We ran r2SCANh on SrSiAs2 (I-42d, tetragonal) and found that its theoretical Eg is 1.61 eV. We ran r2SCAN+rVV10 on Li2SiAs2 (I-42d) and found that its mass per unit volume is 3.27 g/cm^3, its E_hull (compound itself excluded from the hull) is 37 meV atom⁻¹ and its cohesive energy is 3.33 eV atom⁻¹. When Cs2NaInH6 (P-3m1, trigonal) is calculated with G0W0 with the Bethe-Salpeter equation (from r2SCAN) (remark: estimated for the indirect exciton, with the direct one at 3.41 eV), the theoretical G0W0+BSE optical gap is 3.15 eV. We ran r2SCAN on cadmium metagermanate (C2/c, monoclinic) and found that its mass per unit volume is 5.94 g/cm^3, its E_hull (compound itself excluded from the hull) is 5 meV atom⁻¹ and its cohesive energy is 4.33 eV atom⁻¹. In experiments on it, the density is 5.7 g/cm³ (diopside type, direct density measurement).